RbRhSe2 (R3m, #160) | GGA-PBEsol | bulk modulus 58 GPa
Pt6InGe (I-42m, #121) | MACE-MPA-0 (machine-learned potential) | bulk modulus 194 GPa
ScIn2N3 (Immm) | PET-OMat-S (machine-learned potential) | bulk modulus 168 GPa
Ta4NbCN4 (P3m1, #156) | GGA-PBEsol | bulk modulus 345 GPa
Sn3PtO8 (Immm, #71) | GGA-PBEsol | bulk modulus 207 GPa
rock-salt KCl (Fm-3m) | GGA-PBEsol | bulk modulus 19 GPa; vs measured: bulk modulus = 17.5 GPa (295 K)
LiAgSc2S4 (I-4, #82) | PET-MAD-S 1.6 (machine-learned potential) | bulk modulus 45 GPa
Hf3ZrCN3 (P4/mmm, #123) | MACE-MPA-0 (machine-learned potential) | bulk modulus 273 GPa
Cr3S2 (I4/mmm, #139) | HSE06+D3(BJ) | bulk modulus 112 GPa
Cu2SnSiO6 (Pmm2) | rVV10 (remark: not the ground state) | bulk modulus 58 GPa
ZnHgSe2 (P3m1, #156) | SOGGA11 | bulk modulus 39 GPa
NbMo2Si6 (C222, #21) | GGA-PBEsol | bulk modulus 209 GPa
LGSe (LiGaSe2) (I-42d, #122) | HISS+SOC | bulk modulus 42 GPa
Hf2TiRh (P4/mmm, #123) | PET-OMat-S (machine-learned potential) | bulk modulus 132 GPa
Mg6AgZn (I4/mmm, #139) | GGA-PBEsol | bulk modulus 45 GPa
HgMn3STe3 (C2, #5) | MACE-MPA-0 (machine-learned potential) | bulk modulus 38 GPa